Calculated properties

We ran transition-state theory on rev-vdW-DF2//r2SCAN+rVV10 (no better than guessing on published processes) on the initial uptake of MoCl5 after the inhibitor trimethoxy(phenyl)silane (100 Pa; a layer with a one-molecule gap in each cell wherever it stays) on Mo(110) (clean) vs. a-SiO2 (4.1 OH nm⁻²) (gas-phase precursor at a pressure of 10 Pa) (remark: this method missed its lab check on sticking probabilities; first steps on ideal surfaces, not a film's selectivity; one patch of a glass that a learned potential made; the slab has a lower form; this approach missed its lab check on selectivity; uptake on Mo(110) may be too high; uptake on SiO2 may be too low) and found that its log10 of the uptake rate on Mo(110) over that on SiO2 (250 °C) is 2.0, its log10 of the uptake rate on Mo(110) over that on SiO2 (400 °C) is 2.5 and its log10 of the uptake rate on Mo(110) over that on SiO2 (550 °C) is 2.8.